Simulation summary

[PBEsol] Mn-Co-Sn compound Mn2CoSn3 (Cmmm): mean current spin polarization ⟨P⟩ (e-ph scattering only) = 77 %, max. current spin polarization P_max over all directions (e–ph scattering only) = 88 %, abs(mean current spin polarization), e–ph scattering only = 77 %, intrinsic (phonon-limited) resistivity along the easy transport direction at 300 K = 6.33 μΩ-cm
[r2SCAN] alpha-Tl2Te2O5: ε_elec from r2SCAN = 5.20
[r2SCAN, with independent particles] MnCo8 (I4/mmm): 193 nm k value of the film = 1.91, thin-film refractive index (n) at λ = 193 nm = 1.25, absorber thickness for OD = 3 at λ = 193 nm = 58 nm
[r2SCAN] rock-salt ScBi: width of the photon-energy interval showing hyperbolic behaviour = 0.00 eV, chroma C* = 1, lightness index L* = 74, CIELAB a* = 1, CIE b* = -1, lowest of the three principal plasma energies = 2.49 eV
[r2SCAN] Zr5CSb3 (P6_3/mcm): bulk modulus B0 = 123 GPa
[r2SCAN] LaZn2Al2 (I4/mmm): net spin moment = 0.00 μB/atom
[r2SCAN] Fe3InGe2 (P6/mmm), (30-31) surface: workfunction = 4.35 eV
[r2SCAN] Sc3Ir3Ge2B (P-62m): bulk modulus B0 = 179 GPa
[r2SCAN] scandium platinum germanide Sc2PtGe (Fm-3m): median-to-maximum ratio of the plasma frequencies along the three principal axes = 1, solar-weighted absorptance of a planar surface = 47 %, visible light transmission (VLT) at 10 nm film thickness = 40 %, negative of the ratio of the real to the imaginary part of the permittivity at 633 nm = 0.00, reflectivity at 633 nm = 40 %, difference in %R between polarizations (λ = 633 nm) = 0 points
[r2SCAN] Y2NiIn2Sn4 (Cmmm), (150) surface, no spin: specific surface energy = 0.89 J m-2
[HSE06] scandium silver sulfide Sc3AgS (Pnma): HSE06 BTE mean free path Λ50 at 50% thermal conductivity accumulation at 300 K = 29.9 nm, relative weight of the four-phonon channel in the scattering of phonons that carry heat, from HSE06-based Boltzmann transport at 300 K = 6.2 %
[r2SCAN+U] V2O4F (Cc): crystallographic density Dx = 3.09 g cm⁻³, formation energy with respect to competing phases = 61 meV atom⁻¹
[r2SCAN] beryllium aluminum sulfide BeAl2S4 (I-42m), (110) surface (remark: may be polar): specific surface energy = 1.20 J m-2
[r2SCAN] Fe-Ni-Zn compound Fe4Ni5Zn (Pmmm): crystallographic density Dx = 8.57 g cm⁻³, formation energy with respect to competing phases = 20 meV atom⁻¹, atomization energy per atom = 4.45 eV atom⁻¹, N(EF) = 0.51 per eV per atom
[r2SCAN] Na2Si2O5 (Pbcn), temperature: 300: maximum directional lattice thermal conductivity at 300 K from the Boltzmann transport equation with r2SCAN = 3.00 W m-1 K-1, isotropic average of the lattice thermal conductivity tensor at 300 K without isotopic disorder (phonon Boltzmann equation, r2SCAN meta-GGA) = 2.73 W m-1 K-1, r2SCAN BTE 4ph share of heat-carrying phonon scattering at T = 300 K = 27.8 %, phonon mean free path at which the normalized cumulative κL reaches 0.5 (BTE with r2SCAN, T = 300 K) = 6.2 nm, BTE-calculated LTC along the a axis at 300 K using r2SCAN = 2.63 W m-1 K-1, b-axis κl at T = 300 K obtained by solving the BTE with the r²SCAN functional = 3.00 W m-1 K-1
[r2SCAN] Sr-Ca-Zn compound SrCaZn (Pnma), (001) surface: specific surface energy = 0.54 J m-2
[r2SCAN+rVV10] Na-Ga-Sn compound NaGa2Sn2 (I4/mmm): net spin moment = 0.00 μB/atom
[r2SCAN+rVV10] GeSiS3 (P2_1/c): crystallographic density Dx = 2.82 g cm⁻³, formation energy with respect to competing phases = 26 meV atom⁻¹, atomization energy per atom = 4.17 eV atom⁻¹
[HSE06] CaTi5O11 (Pnma): formation energy from the elements = -3.24 eV atom⁻¹
[r2SCAN+rVV10] barium tin antimonide BaSnSb2 (I4/mcm), (100) surface: specific surface energy = 0.59 J m-2
[r2SCAN] (0001) ilmenite-type ZnGeO3 surface: ionisation energy = 6.73 eV
[r2SCAN+rVV10] Pr3O4Br (Cmcm): volume per atom = 20.1 Å³ per atom
[r2SCANh] SrCu2O2 (I41/amd): volume per atom = 14.6 Å³ per atom
[strained cells' stresses (r2SCAN)] Ba2ZnGe2O7 (P-42_1m): longitudinal modulus used as AMSET input = 132 GPa